{"compound": "Zn in contact with CdTe (110)", "method": "r2SCAN with HSE06 band edges", "remark": "this method failed a lab check: a barrier's change between two contacts on one III–V crystal; this method failed a lab check: a barrier's change between two nitrides or other such compounds on Si or Ge", "n-type SBH [eV]": 0.36, "p-type SBH [eV]": 0.89}
{"compound": "YAu in contact with Si (110)", "method": "r2SCAN with HSE06 band edges", "remark": "this method failed its lab check", "n-type SBH [eV]": 0.31, "p-type SBH [eV]": 0.81}
{"compound": "WSi₂ in contact with H-terminated diamond (001)", "method": "r2SCAN with HSE06 band edges", "remark": "this method failed its lab check", "n-type SBH [eV]": 4.90, "p-type SBH [eV]": 0.39}
{"compound": "TaSi₂ in contact with Si (001), with interfacial Au", "method": "r2SCAN with HSE06 band edges", "remark": "this method failed its lab check", "n-type SBH [eV]": 0.63, "p-type SBH [eV]": 0.49}
{"compound": "tetragonal Nb₄O₅ (201)/tetragonal MgF₂ (110)", "method": "r2SCAN+rVV10 with HSE06 band edges", "remark": "this method failed a lab check: a barrier's change between two metals on one substrate", "n-type SBH [eV]": 2.51, "p-type SBH [eV]": 7.12}
{"compound": "Ta₂AlC in contact with AlAs (110)", "method": "r2SCAN with HSE06 band edges", "remark": "this method failed its lab check", "n-type SBH [eV]": 0.46, "p-type SBH [eV]": 1.53}
{"compound": "interface between Au (111) and CaWO₄ (112)", "method": "r2SCAN+rVV10 with HSE06 band edges", "n-type SBH [eV]": 2.12}
{"compound": "orthorhombic ZrSi (111)/hexagonal BN (0001)", "method": "r2SCAN+rVV10 with HSE06 band edges", "remark": "this method failed a lab check: a barrier's change between two metals on one substrate", "n-type SBH [eV]": 2.62, "p-type SBH [eV]": 2.89}
{"compound": "TiSi₂ (010) [Cmcm]/tetragonal AlInP₂ (001) [zincblende (100)]", "method": "r2SCAN+rVV10 with HSE06 band edges", "remark": "this method failed a lab check: a barrier's change between two metals on one substrate", "n-type SBH [eV]": 1.00, "p-type SBH [eV]": 1.19}
{"compound": "Cd(0001) on ZnO(11−20) (wurtzite structure)", "method": "r2SCAN+rVV10 with HSE06 band edges", "n-type SBH [eV]": 0.01}
{"compound": "C15 PrPt₂ (110)/cubic SiGe (110)", "method": "r2SCAN+rVV10 with HSE06 band edges", "remark": "this method failed a lab check: a barrier's change between two metals on one substrate; 4f levels left out", "n-type SBH [eV]": 0.81, "p-type SBH [eV]": 0.20}
{"compound": "ScAg₄ in contact with diamond (110)", "method": "r2SCAN with HSE06 band edges", "remark": "this method failed its lab check", "n-type SBH [eV]": 4.22, "p-type SBH [eV]": 1.08}
{"compound": "Cr in contact with Ga₂AsSb (110)", "method": "r2SCAN with HSE06 band edges", "remark": "this method failed a lab check: a barrier's change between two contacts on one III–V crystal; this method failed a lab check: a barrier's change between two nitrides or other such compounds on Si or Ge", "n-type SBH [eV]": -0.06, "p-type SBH [eV]": 0.48}
{"compound": "Fd-3m ZrMo2(110) on P63mc AlN(11-20)", "method": "r2SCAN+rVV10 with HSE06 band edges", "remark": "this method failed a lab check: a barrier's change between two metals on one substrate", "n-type SBH [eV]": 2.72, "p-type SBH [eV]": 2.93}
{"compound": "VSi2 on AlN(0001)", "method": "r2SCAN with HSE06 band edges", "remark": "this method failed its lab check", "n-type SBH [eV]": 2.72, "p-type SBH [eV]": 2.89}
{"compound": "Nb3Pb on 4H-SiC(000-1)", "method": "r2SCAN with HSE06 band edges", "remark": "this method failed its lab check", "n-type SBH [eV]": 0.90, "p-type SBH [eV]": 2.23}
{"compound": "tetragonal Fe₂B (001)/cubic RbI (100)", "method": "r2SCAN+rVV10 with HSE06 band edges", "remark": "this method failed a lab check: a barrier's change between two metals on one substrate", "n-type SBH [eV]": 3.53, "p-type SBH [eV]": 1.08}
{"compound": "single-layer GeSe in contact with 1T-TaS₂", "method": "r2SCAN+rVV10 with HSE06 band edges", "remark": "this method failed a lab check: a barrier's change between two contacts, against spectra", "n-type SBH [eV]": 1.743, "p-type SBH [eV]": 0.127}
{"compound": "PtSb in contact with AlGaN₂ (000-1)", "method": "r2SCAN with HSE06 band edges", "remark": "this method failed its lab check", "n-type SBH [eV]": 2.95, "p-type SBH [eV]": 1.24}
{"compound": "Ca in contact with AlGaAs₂ (110)", "method": "r2SCAN with HSE06 band edges", "remark": "this method failed a lab check: a barrier's change between two contacts on one III–V crystal; this method failed a lab check: a barrier's change between two nitrides or other such compounds on Si or Ge", "n-type SBH [eV]": 0.45, "p-type SBH [eV]": 1.28}
{"compound": "interface between Mo (110) and CaO (110)", "method": "r2SCAN+rVV10 with HSE06 band edges", "n-type SBH [eV]": 1.63}
{"compound": "ErGa₃ in contact with ZnO (000-1)", "method": "r2SCAN with HSE06 band edges", "remark": "this method failed its lab check; 4f levels left out", "n-type SBH [eV]": -0.24, "p-type SBH [eV]": 2.74}
{"compound": "Zn-for-Ga substitution at the Pd/GaN interface, Pd(001) on GaN(0001)", "system": "1.42×10¹⁴ cm⁻²", "method": "HSE06", "remark": "the cell has a built-in field; a lone dopant may differ; an idealized interface; the same calculation in r2SCAN failed its lab check on Si and Ge", "n-type Schottky barrier height [eV]": 1.93, "p-type Schottky barrier height [eV]": 1.26}
{"compound": "Ag₃Sb in contact with diamond (111)", "method": "r2SCAN with HSE06 band edges", "remark": "this method failed its lab check", "n-type SBH [eV]": 4.25, "p-type SBH [eV]": 1.05}